DFT results

GGA-PBEsol run on Fe2Co [P-3m1], -1.2% biaxial strain in the (0001) plane finished: atomic volume = 10.8 A^3/atom
SevenNet-l3i5+D3(BJ) (machine-learned potential) run on C20H12F2N4O4 [Cc] finished: atomic volume = 9.7 A^3/atom
DFT-LDA run on cubic BaMgBiTaO6 [F-43m] finished: atomic volume = 12.5 A^3/atom
GGA-PBEsol run on trigonal Ba5V5O14 [P-3m1], at 4 gigapascals (remark: doubtful) finished: atomic volume = 13.5 A^3/atom